crystal & symmetry & case & theory & remark & σ/σ$_{bulk}$ in the constant relaxation time approximation with τ = τ$_{bulk}$ \\
\hline
NiSi$_2$ & Fm$\bar{3}$m & isolated 1.55 nm thick (111) slab, 15 atomic layers, both faces Si-terminated and cut 0.78 Å above the next Ni layer, 300 K, current along [1-21] & PBEsol on rescaled r2SCAN geometries & not checked against measurements & 0.824 \\